DFT results

With GGA-PBEsol, we obtain for Er2Ba2O5 [C2/m, No. 12] (under biaxial strain of +2.25% in the (010) plane, other dimensions fixed) a mean nearest-neighbour distance of 2.347 angstrom, a minimum first-shell coordination distance d_min of O of 2.203 angstrom and a longest O bond length in the first coordination shell of 3.138 angstrom.

With r²SCAN, we obtain for YScIn2N4 [C2/m] (+2.4% biaxial strain in the (001) plane, other dimensions held) a mean nearest-neighbour distance of 2.314 angstrom, a minimum first-shell coordination distance d_min of In of 2.300 angstrom and a longest In bond length in the first coordination shell of 2.450 angstrom.

With HSE, we obtain for YZnPO [R-3m] (+6.75% shear strain between [1-100] and [11-20]) a mean nearest-neighbour distance of 2.294 angstrom, a minimum first-shell coordination distance d_min of P of 2.353 angstrom and a longest P bond length in the first coordination shell of 2.559 angstrom.

Calculations on Ba2LaSbO6 [Fm-3m] (on the lattice of Ba2HoSbO6) with GGA-PBEsol yield a mean nearest-neighbour distance of 2.183 angstrom and an average nearest-neighbor distance at the 6-coordinate La site of 2.248 angstrom.

Calculations on AlScN2 [P3m1, No. 156] (under biaxial strain of -2.4% in the (0001) plane, other dimensions fixed) with r²SCAN yield a mean nearest-neighbour distance of 1.927 angstrom, a minimum first-shell coordination distance d_min of Sc of 1.998 angstrom and a longest Sc bond length in the first coordination shell of 2.127 angstrom.

Calculations on ZnS [R3m] (+4.5% biaxial strain in the (0001) plane, other dimensions held) with HSE yield a mean nearest-neighbour distance of 2.388 angstrom, a minimum first-shell coordination distance d_min of S of 2.387 angstrom and a longest S bond length in the first coordination shell of 2.433 angstrom.

With r²SCAN, we obtain for ceria (CeO2) (uniaxial [001] strain of +1.5%, laterally clamped) a mean nearest-neighbour distance of 2.365 angstrom, a minimum first-shell coordination distance d_min of Ce of 2.365 angstrom and a longest Ce bond length in the first coordination shell of 2.365 angstrom.

Calculations on R-phase FeBiO3 (uniaxial [0001] strain of -1.5%, laterally clamped) with HSE yield a mean nearest-neighbour distance of 2.005 angstrom, a minimum first-shell coordination distance d_min of Bi of 2.246 angstrom and a longest Bi bond length in the first coordination shell of 2.523 angstrom.

Calculations on RuRh3Al4 [P4/mmm] (on the lattice of RuCo3Al4) with r²SCAN yield a mean nearest-neighbour distance of 2.469 angstrom and an average nearest-neighbor distance at the 14-coordinate Rh site of 2.654 angstrom.

Calculations on SnOsMn2 [F-43m, No. 216] (with the lattice vectors of Mn2FeSn) with r²SCAN yield a mean nearest-neighbour distance of 2.686 angstrom and an average nearest-neighbor distance at the 8-coordinate Os site of 2.686 angstrom.

Calculations on Na3In2GaO6 [P-31m] (+2% uniaxial strain along [0001], other dimensions held) with r²SCAN yield a mean nearest-neighbour distance of 2.188 angstrom, a minimum first-shell coordination distance d_min of In of 2.193 angstrom and a longest In bond length in the first coordination shell of 2.193 angstrom.

Calculations on LaAg2As2 [P-3m1, No. 164] (with the lattice vectors of Mg2LaAs2) with r²SCAN yield a mean nearest-neighbour distance of 2.765 angstrom and an average nearest-neighbor distance at the 4-coordinate Ag site of 2.704 angstrom.

With r²SCAN, we obtain for AlSc2N3 [P-3m1, No. 164] (under biaxial strain of -1.5% in the (0001) plane, other dimensions fixed) a mean nearest-neighbour distance of 2.142 angstrom, a minimum first-shell coordination distance d_min of N of 2.084 angstrom and a longest N bond length in the first coordination shell of 2.200 angstrom.

With r²SCAN, we obtain for SnSi5 [Cmc21, No. 36] (with the lattice vectors of GeSi5) a mean nearest-neighbour distance of 2.327 angstrom and an average nearest-neighbor distance at the 4-coordinate Sn site of 2.514 angstrom.

Calculations on PdRuO2 [R-3m, No. 166] with r²SCAN yield a mean nearest-neighbour distance of 2.023 angstrom, a unit cell dimension a of 2.871 angstrom and a lattice constant c of 19.29 angstrom.

With r²SCAN, we obtain for SrNaTeI [R3m, No. 160] (with the lattice vectors of NaCaTeI) a mean nearest-neighbour distance of 3.169 angstrom and an average nearest-neighbor distance at the 6-coordinate Sr site of 3.281 angstrom.

Calculations on HgAg2GeSe2Te2 [Fmm2, No. 42] (with the lattice vectors of Ag2HgSnSe2Te2) with r²SCAN yield a mean nearest-neighbour distance of 2.596 angstrom and an average nearest-neighbor distance at the 4-coordinate Ge site of 2.533 angstrom.

Calculations on PbTe [P63/mmc, No. 194] (uniaxial [11-20] strain of +1.6%, laterally clamped) with HSE yield a mean nearest-neighbour distance of 3.293 angstrom, a minimum first-shell coordination distance d_min of Te of 3.293 angstrom and a longest Te bond length in the first coordination shell of 3.299 angstrom.

With HSE, we obtain for MgZn4Se2Te3 [R3m] (+2% uniaxial strain along [1-100], other dimensions held) a mean nearest-neighbour distance of 2.582 angstrom, a minimum first-shell coordination distance d_min of Mg of 2.724 angstrom and a longest Mg bond length in the first coordination shell of 2.807 angstrom.

With r²SCAN, we obtain for SrI2 [P-62m, No. 189] (with the lattice vectors of BaI2) a mean nearest-neighbour distance of 3.560 angstrom and an average nearest-neighbor distance at the 9-coordinate Sr site of 3.674 angstrom.

Calculations on NiIrScMg [F-43m, No. 216] (with the lattice vectors of MgScIrRh) with r²SCAN yield a mean nearest-neighbour distance of 2.732 angstrom and an average nearest-neighbor distance at the 8-coordinate Ni site of 2.732 angstrom.

Calculations on TiHfCN [I41md, No. 109] (with the lattice vectors of HfZrCN) with r²SCAN yield a mean nearest-neighbour distance of 2.266 angstrom and an average nearest-neighbor distance at the 6-coordinate Ti site of 2.306 angstrom.

Calculations on PdSeO4 [C2/c, No. 15] (with the lattice vectors of PdSO4) with GGA-PBEsol yield a mean nearest-neighbour distance of 1.736 angstrom and an average nearest-neighbor distance at the 4-coordinate Se site of 1.687 angstrom.

With r²SCAN, we obtain for HfC2 [P6/mmm, No. 191] a mean nearest-neighbour distance of 2.067 angstrom, a unit cell dimension a of 3.239 angstrom, a lattice constant c of 3.195 angstrom and an average nearest-neighbor distance at the 3-coordinate C site of 1.870 angstrom.

With r²SCAN, we obtain for Al2LaSi2 [P-3m1, No. 164] (under biaxial strain of +3% in the (0001) plane, other dimensions fixed) a mean nearest-neighbour distance of 2.666 angstrom, a minimum first-shell coordination distance d_min of Si of 2.538 angstrom and a longest Si bond length in the first coordination shell of 2.586 angstrom.

With r²SCAN, we obtain for WAl [P-6m2] (on the lattice of TiAl) a mean nearest-neighbour distance of 2.846 angstrom and an average nearest-neighbor distance at the 12-coordinate W site of 2.858 angstrom.

Calculations on CuBa2O2F2 [I4/mmm, No. 139] (+1.8% shear deformation between [110] and [001]) with r²SCAN yield a mean nearest-neighbour distance of 2.384 angstrom, a minimum first-shell coordination distance d_min of F of 2.708 angstrom and a longest F bond length in the first coordination shell of 2.906 angstrom.

Calculations on InRe [P6/mmm, No. 191] (with the lattice vectors of MnIn) with r²SCAN yield a mean nearest-neighbour distance of 2.820 angstrom and an average nearest-neighbor distance at the 10-coordinate Re site of 2.823 angstrom.

With GGA-PBEsol, we obtain for Ag2BaP2 [I4/mmm, No. 139] (with the lattice vectors of BaCu2P2) a mean nearest-neighbour distance of 2.656 angstrom and an average nearest-neighbor distance at the 4-coordinate Ag site of 2.544 angstrom.

Calculations on CsCa2NaCl6 [R3, No. 146] (with the lattice vectors of NaSr2CsCl6) with r²SCAN yield a mean nearest-neighbour distance of 2.869 angstrom and an average nearest-neighbor distance at the 6-coordinate Ca site of 2.804 angstrom.

Calculations on SnHg2TeSSe [P21] with GGA-PBEsol yield a mean nearest-neighbour distance of 2.590 angstrom, a unit cell dimension a of 6.746 angstrom, a unit cell dimension b of 6.637 angstrom, a lattice constant c of 8.588 angstrom, a lattice parameter β (conventional cell) of 109.8 deg and an average nearest-neighbor distance at the 4-coordinate Sn site of 2.891 angstrom.

With HSE, we obtain for BiAgCs2Br6 [Fm-3m, No. 225] (under biaxial strain of +1.5% in the (001) plane, other dimensions fixed) a mean nearest-neighbour distance of 3.099 angstrom, a minimum first-shell coordination distance d_min of Ag of 2.842 angstrom and a longest Ag bond length in the first coordination shell of 2.923 angstrom.